ordered ZnAs1.25P0.75 (P1) / GW (G0W0@r2SCAN) / strong optical absorption onset E_onset at 10 μm⁻¹: 2.714 eV / reflectance at 589 nm: 29.53 % / optical constant n at 589 nm: 3.380 / extinction coefficient at 589 nm: 0.000 / optical constant n at 193 nm: 2.307 / extinction coefficient at 193 nm: 2.631
RbAlS2 (C2/c) / TASK / strong optical absorption onset E_onset at 10 μm⁻¹: 6.663 eV / reflectance at 589 nm: 7.665 % / optical constant n at 589 nm: 1.766 / extinction coefficient at 589 nm: 0.000 / optical constant n at 193 nm: 2.298 / extinction coefficient at 193 nm: 0.116
KAsF4 (C2) / GGA-PBEsol / strong optical absorption onset E_onset at 10 μm⁻¹: 4.918 eV / reflectance at 589 nm: 5.412 % / optical constant n at 589 nm: 1.606 / extinction coefficient at 589 nm: 0.000 / optical constant n at 193 nm: 2.261 / extinction coefficient at 193 nm: 0.220
Cs2NiBrCl5 (I4mm) / DFT-LDA / strong optical absorption onset E_onset at 10 μm⁻¹: 1.112 eV / reflectance at 589 nm: 5.675 % / optical constant n at 589 nm: 1.500 / extinction coefficient at 589 nm: 0.334 / optical constant n at 193 nm: 2.159 / extinction coefficient at 193 nm: 0.071
scandium tantalate (ScTaO4) (P2/m) / HSE06+D3(BJ) / strong optical absorption onset E_onset at 10 μm⁻¹: 5.688 eV / reflectance at 589 nm: 11.92 % / optical constant n at 589 nm: 2.055 / extinction coefficient at 589 nm: 0.000 / optical constant n at 193 nm: 2.885 / extinction coefficient at 193 nm: 0.967
BaAg2O2 (I4_1/amd) / r²SCAN / strong optical absorption onset E_onset at 10 μm⁻¹: 2.763 eV / reflectance at 589 nm: 19.70 % / optical constant n at 589 nm: 2.596 / extinction coefficient at 589 nm: 0.001 / optical constant n at 193 nm: 1.735 / extinction coefficient at 193 nm: 1.097
Cu3AgHg2Si2Se4Te4 (C2) / r²SCAN / strong optical absorption onset E_onset at 10 μm⁻¹: 1.451 eV / reflectance at 589 nm: 34.70 % / optical constant n at 589 nm: 3.212 / extinction coefficient at 589 nm: 1.390 / optical constant n at 193 nm: 1.917 / extinction coefficient at 193 nm: 1.915
ilmenite CdTiO3 (R-3) / r²SCAN / strong optical absorption onset E_onset at 10 μm⁻¹: 3.864 eV / reflectance at 589 nm: 16.94 % / optical constant n at 589 nm: 2.399 / extinction coefficient at 589 nm: 0.000 / optical constant n at 193 nm: 2.137 / extinction coefficient at 193 nm: 1.155